crystal & symmetry & theory & ΔE$_{mix}$ vs. Pmmm ScCuAlSn and Pmmm ScCuAlIn [meV/atom] \\
\hline
Al$_2$Cu$_2$InSc$_2$Sn & Cmmm & MACE-MPA-0 (machine-learned potential) & -1.207 \\